Simulation summary

Experiment gives Cu3Si (phase not stated) a formation enthalpy of -13.6 kJ/mol. With r²SCAN, we obtain for tricopper silicide (Cu3Si) [Cmmm] a ΔHf of 0.02 eV/atom.

With GGA-PBEsol, we obtain for niobium trialuminide (NbAl3) [P4/mmm] an electronic density of states near the Fermi level (within about 0.2 eV) of 0.437 states/eV per atom, a mean magnitude of the group velocity on the Fermi surface of 5.861 10⁵ m/s, an isotropically averaged Drude plasma energy of 5.867 eV, a Drude plasma frequency for light polarized in the basal plane of 6.216 eV, a Drude plasma frequency for light polarized along c of 5.099 eV and an orientationally averaged ρλ figure of merit of 10.29 10⁻¹⁶ Ω m².

In the lab, V3Au (Pm-3n) shows a band gap of 0 eV (A15, a metal, no gap). With r2SCAN+D3(BJ), we obtain for A15 V3Au [Pm-3n] a computed bandgap energy of 0.00 eV.

Calculations on Zn3Cd2In2S8 [F222] (-3.6% biaxial strain in the (001) plane) with HSE06 yield a computed bandgap energy of 2.30 eV.